When orthorhombic Ta₂NbV₃Mn₆ intermetallic [Cmmm] ((010) biaxial strain, ε∥ = +3%, ε⊥ = 0) is calculated with DFT-PBEsol, the density of states within about 0.4 eV of the Fermi level is 0.565 states/eV per atom, the energy relative to the unstrained cell is 38.07 meV/atom and the mean in-plane stress, positive in tension is 14.91 GPa. We ran SOGGA11 on monoclinic Ga₃AlNSb₂As [Pm] and found that its density of states within about 0.4 eV of the Fermi level is 0.201 states/eV per atom and its energy of mixing from Ga3AlNAs3 and Ga3AlNSb3 in the Pm structure is -4.430 meV/atom. When Cr2MoSi [Ama2] is calculated with BEEF-vdW, the density of states within about 0.4 eV of the Fermi level is 0.701 states/eV per atom and the energy of mixing from Mo3Si and Cr3Si in the Pm-3n structure is 52.69 meV/atom. When tetragonal tantalum aluminum gallium germanide (Ta₈AlGaGe₂) [P422] ((001) biaxial strain, ε∥ = +2.4%, ε⊥ = 0) is calculated with DFT-r2SCAN, the density of states within about 0.4 eV of the Fermi level is 0.570 states/eV per atom, the energy relative to the unstrained cell is 27.95 meV/atom and the mean in-plane stress, positive in tension is 10.57 GPa. We ran DFT (LDA) on Hf3Au6Zn2Ga [Immm] and found that its density of states within about 0.4 eV of the Fermi level is 0.334 states/eV per atom. When TaV3Pt4 [I4/mmm] is calculated with DFT-HSE06, the density of states within about 0.4 eV of the Fermi level is 0.459 states/eV per atom, the shear modulus (Hill average) is 156.7 GPa, the Young's modulus (Hill average) is 393.8 GPa, the highest zone-centre vibration of the computed cell is 255.2 cm⁻¹, the energy of mixing from VPt and TaPt in the P4/mmm structure is -6.949 meV/atom and the Poisson's ratio (Hill average) is 0.257. When orthorhombic TiAg₂Au intermetallic [Fmmm] is calculated with BEEF-vdW, the density of states within about 0.4 eV of the Fermi level is 1.041 states/eV per atom, the spin polarisation near the Fermi level is 39.95 % and the largest spin moment on one atom is 0.777 μB. When monoclinic ZrPd₄Pt₄ intermetallic [Cm] is calculated with HSE03, the density of states within about 0.4 eV of the Fermi level is 0.699 states/eV per atom. We ran SCAN+rVV10 on orthorhombic CaRu₂GeP [Fmm2] and found that its density of states within about 0.4 eV of the Fermi level is 0.418 states/eV per atom. When tetragonal copper aluminum gallium germanide (Cu₄Al₃GaGe₄) [I4mm] is calculated with DFT-HSE06, the density of states within about 0.4 eV of the Fermi level is 0.260 states/eV per atom, the elastic constant C11 is 86.53 GPa, the elastic constant C12 is 94.24 GPa, the elastic constant C13 is 69.86 GPa, the elastic constant C33 is 177.0 GPa and the elastic constant C44 is 23.65 GPa. We ran DFT-HSE06 on tetragonal RhAg₄ intermetallic [I4/m] and found that its density of states within about 0.4 eV of the Fermi level is 0.314 states/eV per atom, its shear modulus (Hill average) is 38.40 GPa, its Young's modulus (Hill average) is 103.5 GPa, its elastic constant C11 is 155.2 GPa, its elastic constant C12 is 82.78 GPa and its elastic constant C13 is 99.05 GPa. When monoclinic lead sulfide (Pb₆S₅) [C2/m] is calculated with DFT (LDA), the density of states within about 0.4 eV of the Fermi level is 0.208 states/eV per atom.